{"formula": "C36 Fe₂Zr", "xc": "r²SCAN", "electronic density of states at the Fermi level N(EF) [per eV per atom]": 0.61}